Calculated properties

Calculations on Zr<sub>5</sub>Sb<sub>3</sub> (Pnma) with r2SCAN yield an electron occupation of the 4d subshell per zirconium atom of 3.2, an occupied Zr 4d band center relative to the Fermi level of -2.02 eV, an electron occupation of the 5s subshell per antimony atom of 1.5, an occupied Sb 5s band center relative to the Fermi level of -10.37 eV, an electron occupation of the 5p subshell per antimony atom of 3.6 and an occupied Sb 5p band center relative to the Fermi level of -3.76 eV. With r2SCAN, we obtain for Li<sub>2</sub>AgSn (Fm-3m) a modulus of elasticity in shear of 18.8 GPa, a Young's modulus E of 49.7 GPa, a Poisson's ratio (μ) of 0.32, a density of 5.87 g/cm^3, a hydrostatic bulk modulus of 45.8 GPa and a universal anisotropy index A^U of 11. With r2SCAN, we obtain for Sr<sub>6</sub>GaRu<sub>2</sub>O<sub>12</sub> (C2/m) an electron occupation of the 2p subshell per oxygen atom of 5.1 and an occupied O 2p band center relative to the Fermi level of -3.76 eV. With r2SCAN, we obtain for hexagonal FeNiGe an average Bader volume per Fe atom of 10.7 Å³, an average Bader volume per Ni atom of 11.6 Å³ and an average Bader volume per Ge atom of 14.0 Å³. With r2SCAN+U+rVV10, we obtain for KTiVCl6 (C2/c) a hole effective mass along the a axis of 32 mₑ. With r2SCAN, we obtain for Pd<sub>7</sub>InSn<sub>2</sub> (I4/mmm) an average Bader volume per Pd atom of 18.5 Å³, an average Bader volume per In atom of 14.8 Å³ and an average Bader volume per Sn atom of 17.2 Å³. With r2SCAN+rVV10, we obtain for C<sub>22</sub>H<sub>24</sub>N<sub>2</sub>O<sub>6</sub>S (P1) a V<sub>zz</sub> at the S nucleus of 3.52 ×10²¹ V/m², an EFG asymmetry (S) of 0.25, a magnitude of e²qQ/h at the S site of 5.91 MHz and a highest S NQR frequency of 2.99 MHz. With r2SCAN, we obtain for TiNbPt<sub>6</sub> (P4/mmm) a V<sub>zz</sub> at the Ti nucleus of -0.83 ×10²¹ V/m², an EFG asymmetry (Ti) of 0.00, a magnitude of e²qQ/h at the Ti site of 4.94 MHz, a highest Ti NQR frequency of 1.06 MHz, a V<sub>zz</sub> at the Nb nucleus of 0.93 ×10²¹ V/m² and an EFG asymmetry (Nb) of 0.00.